According to r²SCAN, tetragonal FeNi5Rh2 [#139] has a largest local moment of 3.26 μ_B, a saturation magnetization of 1.13 T, a spin polarization ratio at the Fermi energy (absolute value) of 68 % and a lowest energy among non-FM spin configurations, referenced to FM of 56 meV per magnetic atom.
At the HSE06 with spin-orbit coupling where it matters, averaged at 300 K, over all directions level, tetragonal TmAgS2 [#109] (remark: without spin-orbit coupling) shows a HSE06 mean hole effective mass m_h* of 0.56 m0.